Sn2GeN4 in Imma by r2SCAN meta-GGA → hole mass (harmonic mean over directions) 0.848 m_e, shear modulus (Hill average) 116.0 GPa, Young's modulus (Hill average) 291.4 GPa, Poisson's ratio (Hill average) 0.256, Vickers hardness (empirical estimate) 17.51 GPa, longitudinal speed of sound in a polycrystal 7.034 km/s
trigonal RbLiSnCl₆ in No. 149 by PBEsol+D3(BJ) (remark: doubtful) → hole mass (harmonic mean over directions) 7.630 m_e
rhombohedral YGaO₃ in No. 167 by DFT (PBEsol) → hole mass (harmonic mean over directions) 1.272 m_e, highest zone-centre vibration of the computed cell 705.3 cm⁻¹
K2LiScCl6 in I4/m by MS0 (remark: doubtful) → hole mass (harmonic mean over directions) 2.008 m_e
tetragonal NiNbO₄ in No. 109 by DFT (PBEsol) → hole mass (harmonic mean over directions) 0.985 m_e, shear modulus (Hill average) 84.46 GPa, Young's modulus (Hill average) 221.6 GPa, elastic constant C11 365.6 GPa, elastic constant C12 29.58 GPa, elastic constant C13 158.2 GPa
Cu2CdSiTe3S in Pc by r2SCAN meta-GGA → hole mass (harmonic mean over directions) 0.342 m_e, energy of mixing from Cu2CdSiS4 and Cu2CdSiTe4 in the Pmn21 structure 27.03 meV/atom
CsRbPdSe2 in Imm2 by r2SCAN+SOC → hole mass (harmonic mean over directions) 1.283 m_e
rhombohedral PbAt₂ in No. 166, 2D slab, 1-layer by LAK → hole mass (harmonic mean over directions) 0.961 m_e
monoclinic Mo₂Se₃Te in No. 10 by EV93 → hole mass (harmonic mean over directions) 1.337 m_e
Cd5Hg3O8 in P1 by DFT-LDA (remark: doubtful) → hole mass (harmonic mean over directions) 1.012 m_e
monoclinic Ga₅P₂As₂Sb in No. 5 by r2SCAN meta-GGA → hole mass (harmonic mean over directions) 0.176 m_e, shear modulus (Hill average) 48.29 GPa, Young's modulus (Hill average) 118.7 GPa, Poisson's ratio (Hill average) 0.230, Vickers hardness (empirical estimate) 7.292 GPa
rhombohedral Ta₂WMoO₁₁ in No. 160, 2D slab, 2L by rVV10 (remark: doubtful) → hole mass (harmonic mean over directions) 1.736 m_e